| Compound | System | Method | Remark | Result |
|---|---|---|---|---|
| atomic B adsorbed on Ru(0001) precovered with 23.9 B per nm² | 1.59 nm² cell | RPBE//rev-vdW-DF2 | the same calculation in rev-vdW-DF2 missed its lab check on clean surfaces; the search may have missed a lower arrangement of the layer | reaction energy of formation from gaseous BH3 and gaseous H2 -1.10 eV |
| CHCCCHCHO adsorbed on Rh(100) | - | r2SCAN+rVV10//rev-vdW-DF2 | the same calculation in rev-vdW-DF2 missed its lab check | formation energy relative to CH4(g), H2O(g) and H2(g) 5.62 eV |
| Ni(tmeda)(C2H5)Cl adsorbed on Ni(111) | tmeda: tetramethylethylenediamine | r2SCAN+rVV10//rev-vdW-DF2 | the same calculation in rev-vdW-DF2 missed its lab check; some starts fell apart, so it may be short-lived | formation energy relative to Ni(s), CH4(g), NH3(g), HCl(g) and H2(g) 5.21 eV |
| CH3CH(CH2)NH2 adsorbed on the Al-terminated NiAl(100) surface | - | optB88-vdW//rev-vdW-DF2 | the same calculation in rev-vdW-DF2 missed its lab check | formation energy relative to CH4(g), NH3(g) and H2(g) 0.23 eV |
| AlF2 adsorbed on the Al-terminated Ni2Al3(10-11) surface | - | r2SCAN+rVV10//rev-vdW-DF2 | the same calculation in rev-vdW-DF2 missed its lab check | formation energy (reference species: Al(s), HF(g), H2(g)) -3.92 eV |
| Si vacancy near the interface of HfO2/SiO2 on Si (110) | d = 4.4 Å into Si, interface 1, upper Si (110)/SiO2, 4 Si neighbours bonded to the site, E_F = VBM(Si), referenced to Si | HISS | one site in one model; a nearby site is lower; a lower state of another sort isn't counted; not checked against measurements | formation energy of the +1 charge state 3.99 eV; formation energy of the 0 charge state 4.31 eV; formation energy of the -2 charge state 6.58 eV |
| COOH adsorbed on CH2CHCH2-precovered Mo(321) with 2.7 CH2CHCH2 per nm² | simulation cell of 1.11 nm² in the surface plane | RPBE//rev-vdW-DF2 | the same calculation in rev-vdW-DF2 missed its lab check on clean surfaces | formation energy relative to H2O(g), CH4(g) and H2(g) 1.66 eV; E_ads − E_ads(clean surface), positive if weaker 0.44 eV |
| SiH2CH3 adsorbed on Si-terminated TaSi2(10-12) precovered with 6.5 I per nm² | 1.53 nm² cell | r2SCAN+rVV10//rev-vdW-DF2 | the same calculation in rev-vdW-DF2 missed its lab check on clean surfaces; an adsorbed state may be short-lived; the search may have missed a lower arrangement of the layer | formation energy relative to CH4(g), SiH4(g) and H2(g) 0.60 eV; E_ads − E_ads(clean surface), positive if weaker 1.50 eV |